{"formula": "CoPtAl₂", "sg": "P3m1, no. 156", "xc": "EAM (force field)", "remark": "doubtful: it relaxed to a cell whose proportions differ from the given one's by over 8%", "shear modulus (Hill average) [GPa]": 44.01, "Young's modulus (Hill average) [GPa]": 118.2, "elastic constant C11 [GPa]": 218.3, "elastic constant C12 [GPa]": 118.6, "elastic constant C13 [GPa]": 85.97, "elastic constant C33 [GPa]": 148.3}
{"formula": "Cu₃Co₂Ni₃", "sg": "P4̄m2, no. 115", "xc": "EAM (force field)", "shear modulus (Hill average) [GPa]": 72.07, "Young's modulus (Hill average) [GPa]": 187.8, "elastic constant C11 [GPa]": 211.6, "elastic constant C12 [GPa]": 131.5, "elastic constant C13 [GPa]": 132.5, "elastic constant C33 [GPa]": 211.7}
{"formula": "Sr₄BiSb", "sg": "Cmcm, no. 63", "xc": "MACE-MPA-0 (machine-learned potential)", "shear modulus (Hill average) [GPa]": 17.79, "Young's modulus (Hill average) [GPa]": 43.78, "highest zone-centre vibration of the computed cell [cm⁻¹]": 121.7, "energy relative to the I4mm order [meV/atom]": 3.922}
{"formula": "BaSrZr2O6", "sg": "Fm-3m", "xc": "SevenNet-0 (machine-learned potential)", "shear modulus (Hill average) [GPa]": 87.35, "Young's modulus (Hill average) [GPa]": 220.6, "elastic constant C11 [GPa]": 298.2, "elastic constant C12 [GPa]": 83.29, "elastic constant C44 [GPa]": 76.03, "Poisson's ratio (Hill average)": 0.263}
{"formula": "ordered SrZr₀.₅Ti₀.₅O₃", "sg": "P4/mmm, no. 123", "xc": "DFT-PBEsol", "shear modulus (Hill average) [GPa]": 103.9, "Young's modulus (Hill average) [GPa]": 259.9, "elastic constant C11 [GPa]": 309.3, "elastic constant C12 [GPa]": 127.0, "elastic constant C13 [GPa]": 87.27}
{"formula": "ZrCo₂Sn", "sg": "Fm3̄m, no. 225", "case": "same cell size and shape as TiCo₂Sn", "xc": "MACE-MPA-0 (machine-learned potential)", "shear modulus (Hill average) [GPa]": 89.11, "Young's modulus (Hill average) [GPa]": 239.9, "elastic constant C11 [GPa]": 318.0, "elastic constant C12 [GPa]": 230.2, "elastic constant C44 [GPa]": 142.6, "Poisson's ratio (Hill average)": 0.346}
{"formula": "NbPdSi₂", "sg": "Pmma, no. 51", "xc": "PET-OMat-S (machine-learned potential)", "shear modulus (Hill average) [GPa]": 55.54, "Young's modulus (Hill average) [GPa]": 146.3, "Poisson's ratio (Hill average)": 0.317, "longitudinal speed of sound in a polycrystal [km/s]": 5.473, "transverse speed of sound in a polycrystal [km/s]": 2.830, "elastic Debye temperature [K]": 380.0}
{"formula": "Bi₂RuTiO₆", "sg": "R3̄, no. 148", "xc": "MACE-MPA-0 (machine-learned potential)", "shear modulus (Hill average) [GPa]": 45.37, "Young's modulus (Hill average) [GPa]": 120.2, "Poisson's ratio (Hill average)": 0.325, "longitudinal speed of sound in a polycrystal [km/s]": 4.490, "transverse speed of sound in a polycrystal [km/s]": 2.286, "elastic Debye temperature [K]": 327.1}